Simulation summary

Formula  Symmetry  Theory  Heat of formation [eV atom⁻¹]
TiRu3Al2  P-3m1  revTPSS  -0.7
scandium zirconium germanide ScZrGe₂  Cmcm  r2SCAN meta-GGA  -0.9